A surface F atom (bonded to 2 Hf; 3.1 Å below the adsorbate-free surface's top heavy atom) beside intact adsorbed MgCp2 on fluorinated m-HfO2(-111) at a coverage of 18.3 F atoms nm⁻² (coverage 0.76 per nm²) was studied in HSE06 ΔSCF on r2SCAN+rVV10 geometries (remark: its lab check passed, but had no case like this; the surface is metastable, as it has a lower form; partly dissociated, with a bond stretched by over 18%; a bond of the surface opens), where its EB(F 1s) (adsorbate-free surface E_vac = 0, calibrated to one experimental line) equals 693.45 eV.